First-principles data

Task: estimate the PET-OMat-S (machine-learned potential) result for FeMoP2Sr (I-4m2, no. 119).
Answer: elastic stiffness coefficient c44 31.35 GPa, ν (Hill average) 0.333, aggregate compressional wave velocity VP 4.516 km s⁻¹, S-wave velocity of the polycrystalline material 2.258 km s⁻¹ and Debye temperature from elastic wave velocities 284.3 K

Q: What does GGA-PBEsol give for antiperovskite CuFe3N?
A: The elastic stiffness coefficient c44 is 87.93 GPa, the highest spin magnetic moment among all atomic sites is 1.564 Bohr magnetons, the ν (Hill average) is 0.295, the aggregate compressional wave velocity VP is 6.372 km s⁻¹, the S-wave velocity of the polycrystalline material is 3.437 km s⁻¹ and the Debye temperature from elastic wave velocities is 529.1 K.